First-principles data

## RbAlBr6 (space group No. 1)
hybrid DFT (HSE06) results
ΘD (elastic): 63.55 K

## Ag2Pb2S3 (space group No. 12)
LC-ωPBE results
ΘD (elastic): 183.4 K

## Ta10SiGe (space group C2/m)
PET-OMat-S (machine-learned potential) results
ΘD (elastic): 233.7 K

## Cs2Li2SeTe (space group No. 99)
DFT-PBEsol results
ΘD (elastic): 168.8 K

## La2RhSe (space group P4/mmm)
DFT-PBEsol results
ΘD (elastic): 216.6 K

## Sc3In2Al2N7 (space group No. 166)
DFT-PBEsol results
ΘD (elastic): 739.8 K

## MgHgSiGeP4 (space group No. 82)
PET-MAD-S 1.6+D3(BJ) (machine-learned potential) results
ΘD (elastic): 345.5 K

## AgCu2Ga (space group No. 123)
DFT-PBEsol results
ΘD (elastic): 276.7 K

## In3GaAs3Sb (space group No. 6)
DFT-PBEsol results
ΘD (elastic): 235.6 K

## BaAg2Al (space group No. 166)
hybrid DFT (HSE06) results
ΘD (elastic): 197.0 K

## Cs4ZnP2 (space group No. 166)
DFT (LDA) results
ΘD (elastic): 130.3 K

## Al5PSb4 (space group No. 160)
DFT-PBEsol results
ΘD (elastic): 305.9 K

## NaLiBe2As2 (space group No. 164)
DFT-PBEsol results
ΘD (elastic): 429.3 K

## Y2ZrScP2 (space group No. 71)
DFT-PBEsol results
ΘD (elastic): 417.3 K

## TiPtSi (space group P-62m)
DFT-PBEsol results
ΘD (elastic): 426.1 K

## InGa2SbAs2 (space group No. 8)
DFT-PBEsol results
ΘD (elastic): 269.8 K

## SrAu2GaSn (space group No. 44)
DFT-PBEsol results
ΘD (elastic): 172.8 K

## In2Al2As3Bi (space group No. 25)
DFT-PBEsol results
ΘD (elastic): 244.0 K

## FrLuO2 (space group No. 194)
DFT-PBEsol results
ΘD (elastic): 273.9 K

## Be2Cd2S3Se (space group No. 156)
DFT-PBEsol results
ΘD (elastic): 307.2 K

## Pd2AgAl (space group No. 123)
DFT-PBEsol results
ΘD (elastic): 325.2 K

## TaMo4N5 (space group No. 38)
DFT-PBEsol results
ΘD (elastic): 658.2 K

## Hf2Ta2CN2 (space group No. 44)
DFT-PBEsol results
ΘD (elastic): 459.4 K

## RbBeP (space group No. 194)
DFT-PBEsol results
ΘD (elastic): 388.4 K

## Rb6H4IBr (space group No. 12)
DFT-PBEsol results
ΘD (elastic): 155.9 K

## CsMgAgSe2 (space group Cmme)
DFT-PBEsol results
ΘD (elastic): 153.6 K

## Ba4CaO5 (space group No. 87)
DFT-PBEsol results
ΘD (elastic): 322.9 K

## MgTiAuPd (space group No. 216)
DFT-PBEsol results
ΘD (elastic): 285.3 K

## CsKBr2 (space group R-3m)
HSE12 results
ΘD (elastic): 134.0 K

## MgSnSbBi (space group No. 160)
DFT-PBEsol results
ΘD (elastic): 121.8 K

## Ca6SeS5 (space group No. 189)
DFT (LDA) results
ΘD (elastic): 435.7 K

## MgLa2TiO6 (space group No. 12)
DFT-PBEsol results
ΘD (elastic): 530.9 K